Simulation summary

## La3Ag2Zn (P4/mmm, tetragonal), (101) facet, 10.6 Å film
PBEsol results
work function: 3.09 eV

## V6Mo (C2/m), (100) surface, 8.9 Å film
HSE06 results
work function: 3.97 eV

## Pt2SnBi, film, in (001) orientation,, about 15 Å thick ({10-10} on the underlying hexagonal axes), with As for the outermost Bi
PBEsol results
work function: 5.09 eV

## CoSn2 (I4/mcm, tetragonal), (100) facet, 9.4 Å film
PBEsol results
work function: 4.31 eV

## TiMoSe4 (Cm, monoclinic), atomically thin sheet, 1 layer
vdW-DF3-opt2 results
work function: 5.85 eV

## Sc4Pt2AuAg (R-3m, rhombohedral), (11-20) facet, 11.7 Å film
HSE06 results
work function: 3.63 eV

## GeBiTe3 (P2_1/m, monoclinic), atomically thin sheet, 1 layer
MS-B86bl results
work function: 4.85 eV

## NiYb, film, in (010) orientation,, about 10 Å thick, with Cu for the outermost Ni
PBEsol results
remark: doubtful
work function: 3.30 eV